DFT results

| crystal | symmetry | method | average volume per atom [A^3/atom] |
|---|---|---|---|
| indium aluminum phosphide In₅Al₂P₇ | R3m | PET-OMat-S (machine-learned potential) | 25 |